Crystal	System	Theory	Remark	Result
amorphous HfO2 with 6.7×10¹⁴ OH/cm²	reaction O-H* + Y(MeCp)3 → O-Y(MeCp)2* + MeCpH (Y(MeCp)3 = tris(methylcyclopentadienyl)yttrium) at a full inhibitor layer of butanethiol (bound by BuSH + OH* → C4H9S* + H2O; 3.3 per nm²), 1.19 nm² cell, gas at 10 Pa	transition-state theory on rev-vdW-DF2//r²SCAN+rVV10	not checked against measurements; a spectator ligand has slipped on or left its metal; a surface atom is drawn up, over an unknown barrier; an unconfirmed saddle; crowded by its periodic images; one patch of a glass that a learned potential made; with estimated vibrations	decadic logarithm of the rate coefficient in s⁻¹ for reaction out of the adsorbed state at 250 °C -8.3
dried amorphous SiO2, with strained, exposed Si and 1.4 free OH per nm²	reaction Ru(EtCp)2 → RuC14H17* + H* (Ru(EtCp)2 = bis(ethylcyclopentadienyl)ruthenium) at a full inhibitor layer of butanethiol (bound by BuSH → C4H9S* + H*; 0.7 per nm²), 1.45 nm² cell, gas at 10 Pa	transition-state theory on r²SCAN+rVV10	not checked against measurements; from a constrained structure, not a true saddle; one patch of a glass that a learned potential made; the product can fall back, so it assumes a further step that takes 1 s; the slab has a lower form; with estimated vibrations	log10 of the site-normalised net rate (s⁻¹) at 150 °C, parallel reactions not considered -17.6; log10 of the site-normalised net rate (s⁻¹) at 250 °C, parallel reactions not considered -17.3; log10 of the site-normalised net rate (s⁻¹) at 350 °C, parallel reactions not considered -17.1
clean (100) surface of TiN	reaction MoO2Cl2 → MoO2Cl* + Cl* at a full inhibitor layer of iodoethane (bound by EtI → C2H5* + I*; 1.7 per nm²), less one molecule per cell,, 1.78 nm² cell, gas at 10 Pa	transition-state theory on r²SCAN+rVV10	not checked against measurements; an unconfirmed saddle; its electronic state is in doubt; the product can fall back, so it assumes a further step that takes 1 s; with estimated vibrations	log10 of the site-normalised net rate (s⁻¹) at 250 °C, parallel reactions not considered -9.1; log10 of the site-normalised net rate (s⁻¹) at 400 °C, parallel reactions not considered -6.9; log10 of the site-normalised net rate (s⁻¹) at 550 °C, parallel reactions not considered -5.4